We ran PBE+D3(BJ) on a sheet of rhombohedral HfI2N2Zr (R3m) (3-layer stack) (remark: doubtful) and found that its ionization energy is 4.84 eV.
We ran GGA-PBE on trigonal CrNiTe2(11-20) surface (P-3m1) (8.0 Å thick) and found that its near-Fermi-level density of states (DOS, window half-width ≈ 0.2 eV) is 0.752 states/eV per atom, its spin polarization ratio near the Fermi energy is 28.37 % and its largest local spin magnetic moment μ_spin is 3.028 μ_B.